DFT results

With HSE06, we obtain for Bi₂Si₃O₉ (P6₃/m) (-0.75% biaxial strain in the (10-10) plane) a calculated smallest direct gap of 5.017 eV.
With DD-r²SCANH, we obtain for SiAs₂O₇ (P6₃/m) a calculated smallest direct gap of 7.377 eV.
Calculations on MgCdPb₂O₄ (Pmm2) with HSE06+D3 (remark: doubtful: it relaxed to a cell whose proportions differ from the given one's by over 8%) yield a calculated smallest direct gap of 2.375 eV and a median energy of the optical transitions of 6.604 eV.
Calculations on C₅H₁₄ClN₃ (P2₁/c) (at 6 GPa) with optB88-vdW yield a calculated smallest direct gap of 4.091 eV.
With B1WC, we obtain for BaSrGeS₄ (P2₁/m) (-2.4% uniaxial strain along [100]) a calculated smallest direct gap of 3.721 eV.
Calculations on Na₄UO₅ (I4/m) (+2.25% uniaxial strain along [001], other dimensions held) with r2SCAN yield a calculated smallest direct gap of 2.442 eV.
Calculations on SbVO4 (Cmc21) (on the lattice of SbNbO4) with B3LYP yield a calculated smallest direct gap of 3.446 eV.
With WC, we obtain for Ca4Zr4O11 (Amm2) (on the lattice of Sr4Zr4O11) (remark: doubtful: the gap is so narrow that the bands may be crossed or inverted) a calculated smallest direct gap of 0.378 eV.
Calculations on SnGeAs₄Te₈ (C2/m) with B1WC (remark: doubtful) yield a calculated smallest direct gap of 0.629 eV.
Calculations on K₇AgO₄ (Imm2) with HSE06 yield a calculated smallest direct gap of 1.653 eV.
Calculations on Rb3VCO8 (Cm) with DD-r²SCANH yield a calculated smallest direct gap of 6.721 eV.
With evGW0@r²SCAN, we obtain for CsAuZnSe₂ (Cmme) a calculated smallest direct gap of 3.149 eV.